Hf2ZrFe4Ge4 (C2/m), neutral Zr-on-Hf antisite, 33-atom cell; DFT-r2SCAN; total magnetization of the cell: 25.98 μB; maximum spin magnetic moment on a single atom: 2.629 μB
Zr3S2Se4 (P3m1), Br substituting for Se (site 4 of 4), 1 in 16; DD-RSH-CAM (remark: doubtful); total magnetization of the cell: 0.500 μB; maximum spin magnetic moment on a single atom: 0.068 μB
cubic inverse perovskite Ca3GeO, Ta_{Ca}, sublattice concentration 1/24; mBEEF; total magnetization of the cell: 3 μB; maximum spin magnetic moment on a single atom: 1.778 μB
Mg3Cd2HgS6 (#8), v_{Cd}^0 (site 2 of 2), 36 atoms per supercell; DFT-r2SCAN; total magnetization of the cell: 2 μB; maximum spin magnetic moment on a single atom: 0.302 μB
zircon-type lutetium vanadate, Ni_{V}, sublattice concentration 1/6; DFT-r2SCAN; total magnetization of the cell: 3 μB; maximum spin magnetic moment on a single atom: 1.465 μB
Ca3Ga2P4 (#15), Pb_{Ga}, dopant: Pb, 12.5%; r²SCAN+rVV10; total magnetization of the cell: 1 μB; maximum spin magnetic moment on a single atom: 0.117 μB
K2LiSb (#63), Co_{Li}, sublattice concentration 1/8; DFT-PBEsol; total magnetization of the cell: 2 μB; maximum spin magnetic moment on a single atom: 1.763 μB
calcium metastannate (#148), Cu_{Sn}, sublattice concentration 1/6; rev-vdW-DF2; total magnetization of the cell: 1 μB; maximum spin magnetic moment on a single atom: 0.375 μB
SrGeP2O8 (C2/c), neutral H interstitial, 48-atom cell; DFT (LDA); total magnetization of the cell: 1.001 μB; maximum spin magnetic moment on a single atom: 0.381 μB
In3Al4As5Sb2 (#8), Pb_{In} (site 2 of 3), sublattice concentration 1/9; DFT-r2SCAN (remark: doubtful); total magnetization of the cell: 0.327 μB; maximum spin magnetic moment on a single atom: 0.044 μB
barium zirconium oxide (#140), Cr_{Zr}, sublattice concentration 1/8; DFT-r2SCAN (remark: doubtful); total magnetization of the cell: 2 μB; maximum spin magnetic moment on a single atom: 1.870 μB
W2Se3Te (#187), v_{W}^0 (site 3 of 3), 36 atoms per supercell; revTPSS (remark: doubtful: the moment doesn't fit the electron count, so bands are partly filled on this k-mesh); total magnetization of the cell: 0.746 μB; maximum spin magnetic moment on a single atom: 0.066 μB
InSbSe3, Pb substituting for In in a sheet, 14.3% Pb; DFT (LDA) (remark: doubtful); total magnetization of the cell: 0.000 μB; maximum spin magnetic moment on a single atom: 0.000 μB
Li2CoGeS4 (#7), P_{S} (site 1 of 4), sublattice concentration 1/16; r²SCAN+rVV10; total magnetization of the cell: 13 μB; maximum spin magnetic moment on a single atom: 2.469 μB
NaLiBe2As2 (#164), Be_{i}^0, 54 atoms per supercell; RS-DDH (remark: doubtful); total magnetization of the cell: 0.000 μB
hexagonal YGaO3 (#185), Rh_{Ga}, sublattice concentration 1/6; DFT-PBEsol; total magnetization of the cell: 2 μB; maximum spin magnetic moment on a single atom: 1.145 μB
wurtzite beryllium monoxide, Ru_{Be}, dopant: Ru, 5.56%; HLE17; total magnetization of the cell: 2 μB; maximum spin magnetic moment on a single atom: 1.612 μB
MgHgS2 (#122), v_{Hg}^0, 40 atoms per supercell; DFT-r2SCAN; total magnetization of the cell: 2 μB; maximum spin magnetic moment on a single atom: 0.245 μB
pyrite-type SnO2 (Pa-3), Rh substituting for Sn, 1 in 16; DFT-PBEsol; total magnetization of the cell: 1 μB; maximum spin magnetic moment on a single atom: 0.493 μB
tantalum disulphide (#166), Mn_{Ta}, sublattice concentration 1/8; DFT-r2SCAN (remark: doubtful); total magnetization of the cell: 4.502 μB
tetragonal strontium titanium trioxide (#140), Ru_{Ti}, sublattice concentration 1/8; DFT-r2SCAN; total magnetization of the cell: 2 μB; maximum spin magnetic moment on a single atom: 1.253 μB
K2AuAsS4 (#11), S_{Au}^0, 32 atoms per supercell; DFT-PBEsol; total magnetization of the cell: 1 μB; maximum spin magnetic moment on a single atom: 0.237 μB
wolframite-type magnesium wolframate (#13), In_{W}, sublattice concentration 1/4; DFT (LDA); total magnetization of the cell: 3 μB; maximum spin magnetic moment on a single atom: 0.573 μB
Ruddlesden–Popper Sr3Ti2O7 (#139), Bi_{Sr} (12-fold site), sublattice concentration 1/6; DFT-r2SCAN (remark: doubtful: the moment doesn't fit the electron count, so bands are partly filled on this k-mesh); total magnetization of the cell: 0.748 μB; maximum spin magnetic moment on a single atom: 0.176 μB